{"formula": "IrVO5", "sg": "C2/c", "xc": "DFT (r2SCAN)", "number of electrons in occupied 5d states per Ir atom": 6.2, "DOS-weighted average of E − EF over occupied Ir 5d states [eV]": -4.68, "number of electrons in occupied 3d states per V atom": 3.0, "DOS-weighted average of E − EF over occupied V 3d states [eV]": -4.13, "number of electrons in occupied 2p states per O atom": 4.8, "DOS-weighted average of E − EF over occupied O 2p states [eV]": -3.80}
{"formula": "La3YNi2", "sg": "C2/m", "xc": "DFT (r2SCAN)", "number of electrons in occupied 5d states per La atom": 2.4, "DOS-weighted average of E − EF over occupied La 5d states [eV]": -1.41, "number of electrons in occupied 4f states per La atom": 0.2, "DOS-weighted average of E − EF over occupied La 4f states [eV]": -1.33, "number of electrons in occupied 4d states per Y atom": 1.9, "DOS-weighted average of E − EF over occupied Y 4d states [eV]": -1.40}
{"formula": "TaMo2Se6", "sg": "C2/m", "xc": "r2SCAN+rVV10", "number of electrons in occupied 5d states per Ta atom": 3.7, "number of electrons in occupied 4d states per Mo atom": 5.2, "DOS-weighted average of E − EF over occupied Mo 4d states [eV]": -3.14, "number of electrons in occupied 4p states per Se atom": 4.3, "DOS-weighted average of E − EF over occupied Se 4p states [eV]": -3.55}
{"formula": "C14H22O8P2S2", "sg": "P-1", "xc": "r2SCAN+rVV10", "number of electrons in occupied 2p states per C atom": 3.0, "mean energy of the filled carbon 2p states measured from the valence band edge [eV]": -4.66, "number of electrons in occupied 1s states per H atom": 0.6, "mean energy of the filled hydrogen 1s states measured from the valence band edge [eV]": -5.69, "number of electrons in occupied 3p states per P atom": 1.3, "mean energy of the filled phosphorus 3p states measured from the valence band edge [eV]": -6.35}
{"formula": "NaCoZrSe3", "sg": "P2_1/m", "xc": "DFT (r2SCAN)", "number of electrons in occupied 3d states per Co atom": 7.7, "mean energy of the filled cobalt 3d states measured from the valence band edge [eV]": -2.23, "number of electrons in occupied 4d states per Zr atom": 2.8, "number of electrons in occupied 4p states per Se atom": 4.7, "mean energy of the filled selenium 4p states measured from the valence band edge [eV]": -3.25}
{"formula": "FrHfCl14", "sg": "P1", "xc": "r2SCAN+rVV10", "number of electrons in occupied 5d states per Hf atom": 2.4, "number of electrons in occupied 3p states per Cl atom": 5.1, "DOS-weighted average of E − EF over occupied Cl 3p states [eV]": -1.96}
{"formula": "HfSi2O6", "sg": "C2/c", "xc": "DFT (r2SCAN)", "number of electrons in occupied 5d states per Hf atom": 1.7, "mean energy of the filled hafnium 5d states measured from the valence band edge [eV]": -3.24, "number of electrons in occupied 3p states per Si atom": 0.9, "mean energy of the filled silicon 3p states measured from the valence band edge [eV]": -4.23, "number of electrons in occupied 2p states per O atom": 5.1, "mean energy of the filled oxygen 2p states measured from the valence band edge [eV]": -2.43}
{"formula": "Ba2MgAu3Zn4", "sg": "P-4m2", "xc": "DFT (r2SCAN)", "number of electrons in occupied 5p states per Ba atom": 6.0, "DOS-weighted average of E − EF over occupied Ba 5p states [eV]": -13.77, "number of electrons in occupied 5d states per Au atom": 9.8, "DOS-weighted average of E − EF over occupied Au 5d states [eV]": -4.79, "number of electrons in occupied 3d states per Zn atom": 10, "DOS-weighted average of E − EF over occupied Zn 3d states [eV]": -7.53}
{"formula": "C10H5ClF2N2OS", "sg": "P-1", "xc": "r2SCAN+rVV10", "number of electrons in occupied 2p states per N atom": 3.6, "mean energy of the filled nitrogen 2p states measured from the valence band edge [eV]": -5.36, "number of electrons in occupied 3p states per S atom": 3.7, "mean energy of the filled sulfur 3p states measured from the valence band edge [eV]": -3.88, "number of electrons in occupied 3p states per Cl atom": 5.0, "mean energy of the filled chlorine 3p states measured from the valence band edge [eV]": -4.00}
{"formula": "CaHf(AsO4)2", "sg": "C2/m", "xc": "DFT (r2SCAN)", "number of electrons in occupied 2p states per O atom": 5.0, "mean energy of the filled oxygen 2p states measured from the valence band edge [eV]": -2.55}
{"formula": "CsRbGeOSeS", "sg": "C2/m", "xc": "r2SCAN+rVV10", "number of electrons in occupied 4p states per Ge atom": 1.6, "mean energy of the filled germanium 4p states measured from the valence band edge [eV]": -4.58, "number of electrons in occupied 2p states per O atom": 5.0, "mean energy of the filled oxygen 2p states measured from the valence band edge [eV]": -3.12, "number of electrons in occupied 4p states per Se atom": 4.9, "mean energy of the filled selenium 4p states measured from the valence band edge [eV]": -0.80}
{"formula": "cubic ZrP", "xc": "DFT (r2SCAN)", "number of electrons in occupied 4d states per Zr atom": 3.1, "DOS-weighted average of E − EF over occupied Zr 4d states [eV]": -3.60, "number of electrons in occupied 3p states per P atom": 3.8, "DOS-weighted average of E − EF over occupied P 3p states [eV]": -4.19}